{"formula": "cubic V6IrAl", "sg": "No. 200", "xc": "DFT-HSE06", "E_f [eV atom⁻¹]": -0.4}
{"formula": "Ta2MoCO2", "sg": "Pm", "case": "on the lattice of Ta2MoCN2", "xc": "AM05", "theoretical Eg [eV]": 0.0}
{"formula": "hexagonal PdTe", "case": "+1% biaxial strain in the (0001) plane, other dimensions held", "xc": "WC", "mean density of states in a window of roughly ±0.2 eV centred on EF [states/eV per atom]": 0.533, "Fermi velocity averaged over the Fermi surface [10⁵ m/s]": 5.666}
{"formula": "tetragonal In4GaNAs4", "sg": "No. 82", "xc": "DFT-PBEsol", "elastic constant C44 [GPa]": 42.82, "Poisson's ratio from the Hill-averaged bulk and shear moduli": 0.299, "empirical-model Hv [GPa]": 4.809, "longitudinal sound velocity vl (polycrystalline) [km s⁻¹]": 4.359, "polycrystalline shear wave velocity [km s⁻¹]": 2.335, "Debye temperature (elastic) [K]": 269.3}
{"formula": "IrCuAl2", "sg": "Fm-3m", "xc": "DFT-PBEsol", "min. optical phonon freq. at Γ (imag. as negative) [1/cm]": 119.6, "λep": 0.647, "300 K electron mean free path [nm]": 8.909}
{"formula": "ScMnRuSi2", "sg": "I-4m2", "xc": "DFT (LDA)", "remark": "doubtful: it includes the strain energy of another functional's geometry", "alloy formation enthalpy from the I4/mmm parent compounds ScMn2Si2 and ScRu2Si2 [meV/atom]": 27.22}
{"formula": "cubic ScPdAgZn", "sg": "No. 216", "xc": "MACE-MPA-0 (machine-learned potential)", "Voigt–Reuss–Hill shear modulus [GPa]": 15.25, "Young's modulus (Voigt–Reuss–Hill average) [GPa]": 43.33, "elastic constant C11 [GPa]": 93.02, "elastic constant C12 [GPa]": 89.46, "elastic constant C44 [GPa]": 42.66, "Poisson's ratio from the Hill-averaged bulk and shear moduli": 0.420}
{"formula": "hexagonal Si3N", "sg": "No. 182", "xc": "DFT-PBEsol", "min. optical phonon freq. at Γ (imag. as negative) [1/cm]": -427.6}